First-principles data

Within DFT-PBEsol, a substitutional bismuth impurity at the indium site (site 2 of 2) in super-Cmcm InSb (substituted fraction x = 1/12) is found to have a density of states within about 0.4 eV of the Fermi level of 0.394 states/eV per atom.

A substitutional hafnium impurity at the barium site in tetragonal BaLaTi₂O₆ in P4/mmm (substituted fraction x = 1/4) was studied in TASK, where its density of states within about 0.4 eV of the Fermi level equals 0.376 states/eV per atom.

Within HISS, a substitutional gallium impurity at the aluminum site (next to 6 Al, 4 Ni and 4 Ru) in tetragonal RuRhNiAl₃ in P4mm (substituted fraction x = 1/12) is found to have a density of states within about 0.4 eV of the Fermi level of 0.170 states/eV per atom.

A substitutional rubidium impurity at the potassium site in a sheet of KOsOCl₄ (substituted fraction x = 1/4) was studied in DFT-r2SCAN, where its density of states within about 0.4 eV of the Fermi level equals 0.472 states/eV per atom, its spin polarisation near the Fermi level equals -42.63 % and its largest spin moment on one atom equals 0.302 μB.

Within BEEF-vdW, orthorhombic TiWCo₆Al₄ in Pmmm is found to have a density of states within about 0.4 eV of the Fermi level of 0.570 states/eV per atom, a spin polarisation near the Fermi level of 25.90 % and a largest spin moment on one atom of 1.014 μB.

A neutral carbon monovacancy (site 6 of 8) in monoclinic Zr₃Ta₅C₈ in Cm (48-atom host supercell) was studied in HSE03, where its density of states within about 0.4 eV of the Fermi level equals 0.230 states/eV per atom.

A neutral selenium monovacancy (site 6 of 7) in monoclinic VPt₃SSe₇ in Pm (24-atom host supercell) was studied in r²SCAN+D3(BJ), where its density of states within about 0.4 eV of the Fermi level equals 0.251 states/eV per atom, its spin polarisation near the Fermi level equals 30.42 %, its net spin moment of the cell equals 2.574 μB and its largest spin moment on one atom equals 1.448 μB.

Within DFT-r2SCAN, a substitutional nickel impurity at the gold site (site 5 of 6) in triclinic LaAu₁₀Ag₂ in P1̄ (substituted fraction x = 1/20) is found to have a density of states within about 0.4 eV of the Fermi level of 0.343 states/eV per atom.

tetragonal Sc₉ZrAl₂ in P4/mmm was studied in v2-sregTM, where its density of states within about 0.4 eV of the Fermi level equals 1.317 states/eV per atom.

Chevrel-phase YMo6S8 in R-3 was studied in r²SCAN+SOC, where its density of states within about 0.4 eV of the Fermi level equals 0.358 states/eV per atom.

Within r²SCAN+rVV10, a substitutional palladium impurity at the nickel site in tetragonal Pt₂Ni₂GeSi in P4mm (substituted fraction x = 1/8) is found to have a density of states within about 0.4 eV of the Fermi level of 0.191 states/eV per atom.

triclinic Mg₁₁AuZn₂Ga₂ in P1 (intermediate defect pair) was studied in DFT-r2SCAN, where its density of states within about 0.4 eV of the Fermi level equals 0.347 states/eV per atom.

Within HSEsol, rhombohedral NiCu₈Ga₆ in R3̄ is found to have a density of states within about 0.4 eV of the Fermi level of 0.233 states/eV per atom.

A neutral gallium antisite on the indium site (site 1 of 4) in triclinic In₄Ga₂N₅As in P1 (24-atom host supercell) was studied in DFT-PBEsol, where its density of states within about 0.4 eV of the Fermi level equals 0.082 states/eV per atom.

monoclinic Mg₄CuIn in C2/c was studied in r²SCAN+rVV10, where its density of states within about 0.4 eV of the Fermi level equals 0.337 states/eV per atom.

A substitutional vanadium impurity at the niobium site in monoclinic TaNbWCo₉ in C2 (substituted fraction x = 1/4) was studied in DFT-PBEsol (remark: doubtful: it relaxed to a cell whose proportions differ from the given one's by over 8%), where its density of states within about 0.4 eV of the Fermi level equals 0.933 states/eV per atom.

Within HSE12, a substitutional nickel impurity at the platinum site (next to 6 Pt and 6 Sc) in orthorhombic ScPt₂ in Fddd (substituted fraction x = 1/16) is found to have a density of states within about 0.4 eV of the Fermi level of 0.260 states/eV per atom.

Within DFT-PBEsol, a neutral iridium antisite on the tin site (4-fold site) in tetragonal Sr₂Ir₄ZnSn₃ in P4̄m2 (30-atom host supercell) is found to have a density of states within about 0.4 eV of the Fermi level of 0.497 states/eV per atom.

Within DFT-PBEsol, W substituting for Pu in PuPt2 in Fd-3m (1 in 8) is found to have a density of states within about 0.4 eV of the Fermi level of 2.105 states/eV per atom, a spin polarisation near the Fermi level of 72.21 %, a net spin moment of the cell of 35.56 μB and a largest spin moment on one atom of 4.923 μB.

In substituting for Al in TaIr3Al2 in P4/mmm (1 in 8) was studied in HISS, where its density of states within about 0.4 eV of the Fermi level equals 0.257 states/eV per atom.

A substitutional silver impurity at the gold site (next to 6 Bi and 2 Cu) in trigonal Au₂Cu₄Sn₃Bi₃ in P3m1 (substituted fraction x = 1/6) was studied in HSE12, where its density of states within about 0.4 eV of the Fermi level equals 0.356 states/eV per atom.

Ir3Cu in P4/mmm was studied in LAK, where its density of states within about 0.4 eV of the Fermi level equals 0.807 states/eV per atom.

BaSr2Ag3O6 in C2/m was studied in LAK, where its density of states within about 0.4 eV of the Fermi level equals 0.152 states/eV per atom.

hexagonal V₅P₃ in P6₃/mcm was studied in r²SCAN+D3(BJ), where its density of states within about 0.4 eV of the Fermi level equals 0.804 states/eV per atom.